Relaxed structures from a DFT study of one Nb atom on free-standing graphene with a divacancy rebuilt as three pentagons and three heptagons

They can include metastable forms and reference structures, such as a clean host or a free molecule. Learned potentials proposed many of the starting structures, and made any amorphous part.

A slab (C70Nb, net moment 3 μB), relaxed in r2SCAN+rVV10:
71
Lattice="14.7285 0 0 -7.3642 12.7552 0 0 0 14" pbc="T T F"
C -0.005 0.007 6.232
C 1.492 0.015 6.223
C 7.176 10.049 6.21
C 6.604 11.471 6.212
C -4.928 11.564 6.232
C 3.765 0.705 6.336
C 2.449 1.224 6.318
C 2.364 2.657 6.335
C 4.909 2.811 6.348
C 3.62 3.431 6.34
C 6.142 3.532 6.348
C 3.626 4.863 6.338
C 6.121 4.942 6.339
C 2.391 5.569 6.346
C 4.861 5.6 6.334
C 7.349 5.677 6.344
C 2.409 7.007 6.347
C 4.859 7.02 6.328
C 7.341 7.102 6.329
C 3.637 7.723 6.335
C 6.086 7.754 6.313
C 8.523 7.889 6.337
C 3.65 9.149 6.336
C 6.061 9.142 6.287
C 8.484 9.377 6.253
C 4.869 9.845 6.31
C 2.474 9.908 6.348
C -5 10.095 6.265
C 5.078 11.246 6.305
C 2.581 11.335 6.347
C 3.88 12.035 6.334
C -3.585 12.076 6.321
C 6.219 0.71 6.359
C 8.708 0.713 6.359
C 11.253 0.723 6.359
C -0.757 1.309 6.366
C 4.979 1.412 6.355
C 7.455 1.416 6.36
C 9.957 1.418 6.366
C 12.477 1.499 6.385
C -0.175 2.698 6.386
C 7.393 2.836 6.357
C 9.847 2.846 6.38
C 12.248 2.906 6.41
C 1.111 3.37 6.357
C -1.279 3.599 6.411
C 8.609 3.553 6.368
C 11.031 3.597 6.401
C 1.156 4.841 6.362
C -1.268 4.999 6.405
C 8.582 4.984 6.364
C 11.013 5.025 6.4
C -0.026 5.649 6.383
C -2.496 5.729 6.404
C 9.782 5.74 6.379
C -0.018 7.074 6.377
C -2.5 7.152 6.39
C 9.761 7.177 6.366
C -1.245 7.814 6.382
C 1.211 7.769 6.361
C -3.733 7.889 6.374
C -1.228 9.228 6.372
C 1.233 9.201 6.359
C -3.73 9.318 6.356
C -2.459 9.947 6.362
C 0.022 9.923 6.366
C 0.083 11.345 6.363
C -2.396 11.361 6.351
C 1.338 12.045 6.357
C -1.146 12.055 6.362
Nb 8.233 11.228 7.79

A slab (C70Nb, net moment 1 μB), relaxed in r2SCAN+rVV10:
71
Lattice="14.7285 0 0 -7.3642 12.7552 0 0 0 14" pbc="T T F"
C 0.008 0 6.227
C 11.242 0.718 6.249
C -0.734 1.301 6.215
C 12.478 1.516 6.215
C 5.114 11.24 6.217
C 6.631 11.455 6.215
C 3.877 12.037 6.248
C 8.698 0.713 6.346
C 9.933 1.43 6.332
C 2.362 2.648 6.35
C -0.166 2.734 6.313
C 9.842 2.845 6.337
C 12.249 2.934 6.305
C 1.118 3.377 6.335
C -1.273 3.614 6.329
C 8.604 3.551 6.349
C 11.035 3.607 6.332
C 1.161 4.852 6.348
C 11.012 5.036 6.348
C 3.648 7.72 6.35
C 8.525 7.904 6.347
C 3.671 9.149 6.333
C 6.091 9.141 6.33
C 1.24 9.204 6.35
C 8.482 9.379 6.334
C 4.886 9.821 6.307
C 2.479 9.91 6.338
C 7.199 10.022 6.313
C -5.001 10.108 6.349
C 2.569 11.326 6.332
C 1.334 12.043 6.346
C 1.511 0.001 6.355
C 3.756 0.693 6.381
C 6.208 0.704 6.369
C 2.422 1.198 6.368
C 4.962 1.402 6.373
C 7.443 1.413 6.358
C 4.904 2.804 6.364
C 7.388 2.83 6.356
C 3.613 3.423 6.356
C 6.135 3.523 6.36
C 3.626 4.857 6.353
C 6.122 4.934 6.358
C -1.267 5.019 6.353
C 8.581 4.982 6.353
C 2.398 5.573 6.352
C 4.863 5.591 6.356
C -2.496 5.742 6.353
C -0.022 5.658 6.354
C 7.351 5.669 6.356
C 9.783 5.745 6.352
C 2.418 7.011 6.353
C 4.868 7.013 6.354
C -0.014 7.086 6.356
C 7.343 7.097 6.354
C -2.502 7.165 6.356
C 9.762 7.183 6.351
C 6.098 7.737 6.354
C -1.242 7.821 6.358
C 1.218 7.773 6.353
C -3.737 7.899 6.353
C -1.229 9.233 6.36
C -3.751 9.333 6.355
C 0.024 9.925 6.357
C -2.459 9.952 6.363
C 0.079 11.343 6.358
C -2.402 11.353 6.373
C -4.941 11.557 6.368
C -3.608 12.062 6.38
C -1.156 12.051 6.369
Nb 12.967 0 7.785

A slab (C70Nb, net moment 2 μB), relaxed in r2SCAN+rVV10:
71
Lattice="14.7285 0 0 -7.3642 12.7552 0 0 0 14" pbc="T T F"
C 11.011 5.036 6.112
C -2.483 5.728 6.119
C -2.46 7.135 6.15
C -2.324 11.316 6.15
C 3.818 0.665 6.249
C 6.235 0.694 6.209
C 9.815 2.864 6.248
C 8.586 3.561 6.246
C 10.991 3.629 6.165
C -1.259 5.012 6.193
C 8.576 4.986 6.237
C 9.792 5.727 6.168
C 9.809 7.137 6.216
C -1.197 7.79 6.198
C -3.684 7.854 6.191
C -1.172 9.197 6.19
C -3.665 9.275 6.239
C -2.391 9.912 6.177
C 0.068 9.906 6.249
C 0.102 11.328 6.233
C -3.497 12.026 6.208
C -1.108 12.039 6.165
C 8.685 0.716 6.322
C 4.997 1.397 6.25
C 7.446 1.417 6.264
C 7.378 2.835 6.286
C 12.189 2.968 6.252
C 6.133 3.527 6.345
C -1.307 3.636 6.272
C -0.001 5.636 6.31
C 7.352 5.675 6.344
C 0.023 7.056 6.285
C 1.32 12.049 6.335
C 2.495 1.145 6.434
C 9.912 1.443 6.37
C 4.908 2.793 6.36
C 1.17 4.82 6.443
C 6.125 4.936 6.399
C 7.363 7.096 6.418
C 1.249 7.757 6.378
C 8.59 7.829 6.355
C 1.275 9.187 6.366
C -4.895 10.021 6.367
C -4.782 11.47 6.378
C 12.354 1.612 6.531
C 2.358 2.602 6.507
C -0.238 2.75 6.548
C 1.101 3.344 6.532
C 3.616 3.403 6.456
C 3.636 4.845 6.488
C 2.411 5.556 6.477
C 4.874 5.6 6.48
C 2.443 6.999 6.467
C 4.894 7.027 6.541
C 3.672 7.729 6.543
C 8.6 9.252 6.485
C 2.498 9.908 6.495
C 2.533 11.341 6.488
C 11.177 0.766 6.558
C 6.128 7.774 6.56
C 3.693 9.161 6.604
C -5.658 12.632 6.599
C 6.151 9.186 6.739
C 3.758 12.066 6.679
C 13.788 1.477 6.79
C 4.9 9.876 6.8
C 7.39 9.899 6.788
C 4.897 11.286 6.974
C 14.115 0.29 7.419
C 6.061 11.881 7.512
Nb 7.999 11.552 7.888

A slab (C70Nb, net moment 3 μB), relaxed in r2SCAN+rVV10:
71
Lattice="14.7285 0 0 -7.3642 12.7552 0 0 0 14" pbc="T T F"
Nb 7.379 11.993 6.129
C 11.013 5.027 6.614
C -2.482 5.725 6.618
C 9.795 5.723 6.643
C -2.466 7.133 6.642
C 9.805 7.141 6.637
C -3.697 7.857 6.626
C -3.686 9.287 6.635
C 8.567 9.272 6.637
C 7.311 9.927 6.648
C -4.919 10.038 6.616
C -4.813 11.488 6.623
C 1.695 0.003 6.656
C 12.203 2.944 6.708
C -1.289 3.622 6.727
C 10.994 3.616 6.661
C -1.253 5.008 6.673
C 8.584 4.976 6.705
C -1.204 7.788 6.719
C 8.577 7.845 6.68
C -1.181 9.199 6.746
C -2.404 9.917 6.687
C -2.335 11.313 6.719
C -3.52 12.028 6.688
C 3.838 0.672 6.788
C 6.245 0.691 6.824
C 2.533 1.192 6.811
C 5.015 1.397 6.828
C 7.453 1.409 6.849
C 7.387 2.832 6.819
C 9.828 2.853 6.761
C 6.146 3.524 6.838
C 8.594 3.555 6.756
C 6.134 4.936 6.832
C -0.001 5.633 6.778
C 7.354 5.668 6.758
C 0.015 7.058 6.791
C 7.358 7.091 6.753
C 0.052 9.9 6.843
C -1.117 12.031 6.797
C 8.69 0.707 6.904
C 9.922 1.429 6.905
C 12.358 1.587 6.916
C 2.387 2.634 6.89
C -0.201 2.756 6.946
C 4.922 2.796 6.861
C 1.125 3.356 6.92
C 3.632 3.416 6.887
C 1.178 4.826 6.867
C 3.645 4.854 6.906
C 2.417 5.557 6.9
C 4.88 5.598 6.892
C 2.442 6.997 6.917
C 4.893 7.018 6.927
C 1.242 7.753 6.886
C 6.122 7.756 6.872
C 1.262 9.179 6.926
C 6.137 9.174 6.914
C 0.093 11.324 6.854
C 1.315 12.042 6.932
C 3.666 7.716 6.959
C 2.487 9.892 7.04
C 11.186 0.748 7.051
C 13.85 1.438 7.115
C 3.68 9.143 7.05
C 2.533 11.33 7.056
C 4.9 9.845 7.157
C 3.759 12.041 7.225
C 4.903 11.224 7.461
C 6.102 11.888 7.813
C 14.014 0.285 7.871

A slab (C70Nb, net moment 2 μB), relaxed in r2SCAN+rVV10:
71
Lattice="14.7285 0 0 -7.3642 12.7552 0 0 0 14" pbc="T T F"
Nb 13.303 -0.001 5.936
C -0.188 1.286 6.849
C 7.165 11.486 6.859
C 12.119 1.388 6.992
C 4.745 11.359 6.96
C 0.499 0.007 7.118
C 4.831 9.96 7.147
C 10.91 0.717 7.18
C -0.052 2.675 7.178
C 12.199 2.791 7.16
C -1.271 3.47 7.194
C 6.091 9.288 7.192
C 7.308 10.083 7.182
C 3.542 12.034 7.173
C 10.992 3.551 7.336
C 3.625 9.203 7.333
C 9.735 1.44 7.415
C 9.762 2.862 7.439
C 1.192 3.386 7.437
C -1.27 4.894 7.355
C 10.998 4.978 7.41
C -0.032 5.587 7.435
C -2.493 5.659 7.424
C 4.871 7.096 7.424
C 7.33 7.17 7.434
C 3.633 7.776 7.412
C 6.095 7.86 7.354
C 8.548 9.372 7.429
C 2.396 9.892 7.439
C 2.369 11.314 7.417
C 1.19 4.837 7.459
C 8.553 5.016 7.525
C 2.413 5.592 7.509
C 4.87 5.669 7.546
C 7.331 5.739 7.527
C 9.778 5.728 7.472
C -0.033 7.015 7.529
C 2.415 7.029 7.478
C -2.497 7.086 7.544
C 9.775 7.164 7.503
C 1.19 7.738 7.529
C 8.552 7.922 7.455
C 8.553 0.713 7.636
C 8.554 3.592 7.572
C 3.645 4.905 7.585
C 6.114 4.999 7.605
C -1.251 7.757 7.605
C -3.72 7.852 7.579
C 1.189 9.162 7.575
C -4.941 10.09 7.649
C 1.189 12.041 7.639
C 1.744 0.005 7.668
C 2.423 2.673 7.655
C 7.348 2.869 7.73
C 3.644 3.469 7.716
C 6.124 3.582 7.748
C -1.24 9.171 7.748
C -3.721 9.288 7.71
C -0.016 9.885 7.733
C 2.547 1.224 7.824
C 7.369 1.442 7.815
C 0.004 11.311 7.817
C -4.817 11.53 7.822
C 4.915 2.845 7.854
C -2.449 9.91 7.851
C 6.186 0.714 7.997
C 4.985 1.445 8.028
C -2.379 11.309 8.026
C -1.178 12.04 7.996
C 3.819 0.707 8.064
C -3.545 12.047 8.062

A slab (C70Nb, net moment 5 μB), relaxed in r2SCAN+rVV10:
71
Lattice="14.7285 0 0 -7.3642 12.7552 0 0 0 14" pbc="T T F"
C 1.484 0.019 6.199
C 14.704 0.035 6.157
C 8.701 0.714 6.243
C 11.246 0.725 6.226
C 2.443 1.226 6.247
C 13.968 1.31 6.201
C 9.948 1.42 6.229
C 12.463 1.505 6.21
C -0.178 2.711 6.209
C 2.362 2.66 6.243
C 7.387 2.837 6.243
C 9.842 2.848 6.22
C 12.243 2.907 6.205
C 1.108 3.375 6.225
C 6.138 3.533 6.248
C -1.281 3.602 6.204
C 8.604 3.555 6.226
C 11.025 3.599 6.209
C 1.154 4.846 6.228
C 3.623 4.867 6.247
C 6.119 4.945 6.242
C -1.271 5.003 6.208
C 8.579 4.985 6.217
C 11.008 5.027 6.204
C 2.39 5.573 6.242
C 4.859 5.605 6.248
C -2.499 5.731 6.204
C -0.029 5.652 6.219
C 7.346 5.68 6.226
C 9.78 5.74 6.204
C 2.407 7.012 6.249
C -0.023 7.079 6.225
C 7.337 7.104 6.22
C -2.502 7.152 6.203
C 9.761 7.177 6.194
C -1.248 7.814 6.215
C 1.208 7.772 6.241
C 6.088 7.757 6.247
C -3.738 7.887 6.193
C 8.523 7.896 6.194
C -1.233 9.23 6.224
C 1.23 9.203 6.247
C -3.741 9.319 6.193
C 8.489 9.37 6.152
C -2.463 9.949 6.219
C 0.017 9.925 6.24
C -5.001 10.085 6.151
C 7.185 10.054 6.187
C 5.075 11.25 6.249
C 0.075 11.347 6.248
C -2.404 11.358 6.246
C 6.6 11.477 6.2
C -4.941 11.557 6.186
C 1.332 12.047 6.247
C 3.873 12.036 6.244
C -3.603 12.072 6.25
C 3.756 0.705 6.259
C 6.212 0.712 6.261
C 4.971 1.414 6.265
C 7.446 1.417 6.25
C 4.905 2.812 6.258
C 3.616 3.435 6.25
C 4.86 7.025 6.255
C 3.635 7.728 6.261
C 3.648 9.154 6.265
C 6.069 9.154 6.25
C 2.471 9.91 6.257
C 4.87 9.852 6.26
C 2.576 11.338 6.25
C -1.155 12.055 6.254
Nb 8.188 11.325 7.849
